Calculated properties

crystal  symmetry  functional  result
CdIn2SiAs4  I-42m  r2SCAN+rVV10  mean phonon frequency (Cd) 99 cm-1; mean phonon frequency (In) 122 cm-1; mean phonon frequency (Si) 333 cm-1; mean phonon frequency (As) 175 cm-1
Hf6Al6N  Fd-3m  r2SCAN meta-GGA  mean phonon frequency (Hf) 125 cm-1; mean phonon frequency (Al) 289 cm-1; mean phonon frequency (N) 436 cm-1
BaCuO2(O2)  No. 2  r2SCAN meta-GGA  mean phonon frequency (Ba) 97 cm-1; mean phonon frequency (Cu) 266 cm-1; mean phonon frequency (O) 406 cm-1
Ba2(CO3)F2  Pbcn  r2SCAN meta-GGA  mean phonon frequency (Ba) 106 cm-1; mean phonon frequency (C) 989 cm-1; mean phonon frequency (O) 468 cm-1; mean phonon frequency (F) 223 cm-1
cubic perovskite BaNbO3  No. 221  r2SCAN meta-GGA  mean phonon frequency 308 cm-1; Debye temperature of the mean phonon frequency 591 K; widest phonon gap 14 cm-1; zero point energy 57.3 meV/atom; isochoric specific heat at 298 K 0.364 J/(g K)
rock-salt RbBr  -  r2SCAN+rVV10  mean phonon frequency (Rb) 73 cm-1; mean phonon frequency (Br) 74 cm-1
MnP2O8  No. 15  r2SCAN+U  mean phonon frequency (Mn) 350 cm-1; mean phonon frequency (P) 629 cm-1; mean phonon frequency (O) 523 cm-1
ThSe2  No. 62  r2SCAN+rVV10  mean phonon frequency (Th) 90 cm-1; mean phonon frequency (Se) 142 cm-1